Ca3Fe5Sn3O16 (Pm) | r2SCAN+U | per-atom electron population of the occupied Fe(3d) states 5.7 | occupied Fe 3d band center relative to the Fermi level -6.81 eV | per-atom electron population of the occupied Sn(5s) states 0.6 | occupied Sn 5s band center relative to the Fermi level -8.43 eV | per-atom electron population of the occupied Sn(5p) states 0.9 | occupied Sn 5p band center relative to the Fermi level -5.93 eV
tetragonal Fe3 Mo1 (P4/mmm) | r²SCAN | per-atom electron population of the occupied Mo(4d) states 5.4 | occupied Mo 4d band center relative to the Fermi level -2.60 eV | per-atom electron population of the occupied Fe(3d) states 6.7 | occupied Fe 3d band center relative to the Fermi level -2.48 eV
SmCoSi3 (I4mm) | r²SCAN | per-atom electron population of the occupied Sm(5d) states 2.4 | occupied Sm 5d band center relative to the Fermi level -3.57 eV | per-atom electron population of the occupied Co(3d) states 8.1 | occupied Co 3d band center relative to the Fermi level -2.30 eV | per-atom electron population of the occupied Si(3p) states 2.7 | occupied Si 3p band center relative to the Fermi level -4.13 eV
monoclinic C4H14N2O6P2Zn2 (P21/c) | r2SCAN+rVV10 | per-atom electron population of the occupied C(2p) states 3.0 | DOS-weighted average of E − E_VBM over occupied C 2p states -4.03 eV | per-atom electron population of the occupied P(3p) states 1.4 | DOS-weighted average of E − E_VBM over occupied P 3p states -5.11 eV | per-atom electron population of the occupied O(2p) states 5.1 | DOS-weighted average of E − E_VBM over occupied O 2p states -2.57 eV
orthorhombic Cu1 K1 O4 P1 (Pbca) | r2SCAN+U | per-atom electron population of the occupied O(2p) states 5.1 | DOS-weighted average of E − E_VBM over occupied O 2p states -2.89 eV
La8GaSb5 (I-4) | r2SCAN+rVV10 | per-atom electron population of the occupied Ga(4p) states 2.2 | occupied Ga 4p band center relative to the Fermi level -0.95 eV | per-atom electron population of the occupied Sb(5s) states 1.5 | occupied Sb 5s band center relative to the Fermi level -9.29 eV | per-atom electron population of the occupied Sb(5p) states 3.6 | occupied Sb 5p band center relative to the Fermi level -2.57 eV
ScZrP (Pnma) | r²SCAN | per-atom electron population of the occupied Sc(3d) states 2.0 | occupied Sc 3d band center relative to the Fermi level -2.00 eV | per-atom electron population of the occupied Zr(4d) states 3.2 | occupied Zr 4d band center relative to the Fermi level -2.08 eV | per-atom electron population of the occupied P(3p) states 3.9 | occupied P 3p band center relative to the Fermi level -4.12 eV
monoclinic C10H8ClN3O4 (P21) | r2SCAN+rVV10 | per-atom electron population of the occupied N(2p) states 3.0 | DOS-weighted average of E − E_VBM over occupied N 2p states -6.35 eV | per-atom electron population of the occupied Cl(3p) states 5.0 | DOS-weighted average of E − E_VBM over occupied Cl 3p states -2.78 eV
triclinic NbH10C4OS2Cl3 (P1) | r2SCAN+rVV10 | per-atom electron population of the occupied O(2p) states 4.5 | DOS-weighted average of E − E_VBM over occupied O 2p states -2.90 eV | per-atom electron population of the occupied S(3p) states 3.9 | DOS-weighted average of E − E_VBM over occupied S 3p states -2.54 eV | per-atom electron population of the occupied Cl(3p) states 5.4 | DOS-weighted average of E − E_VBM over occupied Cl 3p states -2.27 eV
orthorhombic C10H8CdCl2N2 (Pban) | r2SCAN+rVV10 | per-atom electron population of the occupied N(2p) states 3.6 | DOS-weighted average of E − E_VBM over occupied N 2p states -3.92 eV | per-atom electron population of the occupied H(1s) states 0.7 | DOS-weighted average of E − E_VBM over occupied H 1s states -5.50 eV | per-atom electron population of the occupied Cd(4d) states 10 | DOS-weighted average of E − E_VBM over occupied Cd 4d states -6.15 eV
CrRh3Ga2 (P-3m1) | r²SCAN | per-atom electron population of the occupied Ga(4p) states 2.1 | occupied Ga 4p band center relative to the Fermi level -4.23 eV
tetragonal Au1 Mg3 Pd12 (P4/mmm) | r²SCAN | per-atom electron population of the occupied Pd(4d) states 9.4 | occupied Pd 4d band center relative to the Fermi level -2.50 eV | per-atom electron population of the occupied Au(5d) states 9.7 | occupied Au 5d band center relative to the Fermi level -4.15 eV
cubic Cu1 Hf1 Ni1 Zn1 (F-43m) | r²SCAN | per-atom electron population of the occupied Hf(5d) states 3.6 | occupied Hf 5d band center relative to the Fermi level -2.64 eV | per-atom electron population of the occupied Ni(3d) states 8.9 | occupied Ni 3d band center relative to the Fermi level -1.97 eV | per-atom electron population of the occupied Cu(3d) states 9.7 | occupied Cu 3d band center relative to the Fermi level -3.67 eV
monoclinic H7 Ta1 Yb1 (P21/m) | r²SCAN | per-atom electron population of the occupied H(1s) states 1.1 | occupied H 1s band center relative to the Fermi level -5.27 eV
monoclinic Ge1 La6 Sn2 Te3 (C2/m) | r2SCAN+rVV10 | per-atom electron population of the occupied La(5d) states 2.0 | occupied La 5d band center relative to the Fermi level -1.92 eV | per-atom electron population of the occupied La(4f) states 0.1 | occupied La 4f band center relative to the Fermi level -1.28 eV | per-atom electron population of the occupied Sn(5s) states 1.4 | occupied Sn 5s band center relative to the Fermi level -6.36 eV
Ti2GaSi3 (Amm2) | r²SCAN | per-atom electron population of the occupied Si(3p) states 2.8 | occupied Si 3p band center relative to the Fermi level -3.98 eV
AlV2O4 (I41/amd) | r2SCAN+U | per-atom electron population of the occupied Al(3p) states 0.7 | occupied Al 3p band center relative to the Fermi level -6.75 eV | per-atom electron population of the occupied V(3d) states 3.3 | occupied V 3d band center relative to the Fermi level -2.41 eV | per-atom electron population of the occupied O(2p) states 5.1 | occupied O 2p band center relative to the Fermi level -5.61 eV
tetragonal Eu1 Hf1 Rh2 (P4/mmm) | r²SCAN | per-atom electron population of the occupied Rh(4d) states 8.3 | occupied Rh 4d band center relative to the Fermi level -2.70 eV
orthorhombic As1 Bi1 Ca3 (Pmmn) | r2SCAN+rVV10 | per-atom electron population of the occupied As(4p) states 5.0 | DOS-weighted average of E − E_VBM over occupied As 4p states -1.74 eV
monoclinic Ag1 Mo2 O8 Y1 (C2/m) | r²SCAN | per-atom electron population of the occupied O(2p) states 4.8 | DOS-weighted average of E − E_VBM over occupied O 2p states -2.97 eV
rhombohedral Ir1 K2 O12 Ta3 (R-3m) | r²SCAN | per-atom electron population of the occupied K(3p) states 6.0 | occupied K 3p band center relative to the Fermi level -12.76 eV | per-atom electron population of the occupied Ir(5d) states 5.8 | occupied Ir 5d band center relative to the Fermi level -5.78 eV | per-atom electron population of the occupied Ta(5d) states 2.3 | occupied Ta 5d band center relative to the Fermi level -4.00 eV
hexagonal In1 Pt1 Tb1 (P-62m) | r²SCAN | per-atom electron population of the occupied In(5p) states 2.2 | occupied In 5p band center relative to the Fermi level -2.74 eV
hexagonal Sb3 Se1 Ti5 (P63/mcm) | r²SCAN | per-atom electron population of the occupied Ti(3d) states 3.1 | occupied Ti 3d band center relative to the Fermi level -1.96 eV | per-atom electron population of the occupied Sb(5s) states 1.5 | occupied Sb 5s band center relative to the Fermi level -10.66 eV | per-atom electron population of the occupied Sb(5p) states 3.7 | occupied Sb 5p band center relative to the Fermi level -4.05 eV
TlCeHgSe3 (Cmcm) | r2SCAN+rVV10 | per-atom electron population of the occupied Hg(5d) states 9.9 | DOS-weighted average of E − E_VBM over occupied Hg 5d states -7.85 eV | per-atom electron population of the occupied Se(4p) states 4.6 | DOS-weighted average of E − E_VBM over occupied Se 4p states -2.79 eV